interstitial O near the interface of amorphous HfO2 on amorphous InGaZnO4, 0.8 Å into the amorphous HfO2 from interface 2, bonded to 1 Hf + 1 In + 1 O at charge 0, bonded to 3 Hf + 1 In at charge -2
functional: TASK
remark: one site in one model; shallow levels aren't counted
stable charge with the Fermi level at the VBM of amorphous InGaZnO4: 0.00 e
stable charge with the Fermi level at the CBM of amorphous InGaZnO4: -2 e